| formula | space group | functional | result |
|---|---|---|---|
| BaSrPb2Sn2 | P2/m | HSE06 with spin-orbit coupling | band gap by HSE06 with spin-orbit coupling 0.00 eV; inversion energy by HSE06 (negative if inverted) -1.77 eV |
| monoclinic Ba3Mg4Hg2Bi6 | C2/m, monoclinic | HSE06 with spin-orbit coupling | band gap by HSE06 with spin-orbit coupling 0.00 eV; inversion energy by HSE06 (negative if inverted) -0.19 eV |
| orthorhombic ordered Sr0.5Ca1.5PbSnPo3Te | Fmmm, orthorhombic | HSE06 with spin-orbit coupling | band gap by HSE06 with spin-orbit coupling 0.00 eV; inversion energy by HSE06 (negative if inverted) -0.63 eV |
| orthorhombic NaCdBi | Pnma, orthorhombic | HSE06 with spin-orbit coupling | band gap by HSE06 with spin-orbit coupling 0.00 eV; inversion energy by HSE06 (negative if inverted) -1.05 eV |
| tetragonal tungsten silicide | - | HSE06 with spin-orbit coupling | band gap by HSE06 with spin-orbit coupling 0.00 eV |